Simulation summary

LAK on r2SCAN geometries predicts that an In atom (bonded to 5 O and 2 H; to 6 O without the defect; 1.94 Å from the defect) at an O vacancy holding two H (charge 0; as two H on metals; the missing O was bonded to 3 In and 1 Zn; nearest metals In at 2.1 Å, In at 2.1 Å, Zn at 2.3 Å, In at 2.5 Å and Zn at 2.9 Å) in amorphous In-Ga-Zn oxide (In:Ga:Zn = 3:1:1) (remark: such values missed their lab check, which had only other elements; a learned potential made the glass) has a ¹¹⁵In C_Q of -106 MHz. HSE06 on r2SCAN geometries gives an In atom (bonded to 4 O at 2.07 to 2.14 Å) in a-In-Zn-O (cation ratio In:Zn = 2:1) (defect-free, quenched sample 6) (remark: such values missed their lab check, which had only other elements; a learned potential made the glass) a ¹¹⁵In C_Q of 181 MHz.